Simulation summary

Within harmonic transition-state theory on rev-vdW-DF2, H2* dissociation to 2 H* on CO/Mo(110) at a coverage of 12.5 CO/nm² (supercell area of 1.12 nm²) (remark: this method missed its lab check on clean surfaces' barriers; getting through the layer probably has a higher barrier) is found to have a log10 of the backward rate constant in s⁻¹ (300 °C, per site at unit coverages) of -1.5.
Within harmonic transition-state theory on RPBE//rev-vdW-DF2, the decomposition of surface-bound CH3OH to surface-bound CH3O and H on Ir(111) with 7.8 coadsorbed CO per nm² (supercell area of 1.03 nm²) (remark: the layer rearranges into a higher form than its reference, and a lower one may exist) is found to have a log10 of the backward rate constant in s⁻¹ (300 °C, per site at unit coverages) of 8.7 and a log10 of the reaction probability per collision from the gas (300 °C, if the layer doesn't block it) of -16.8.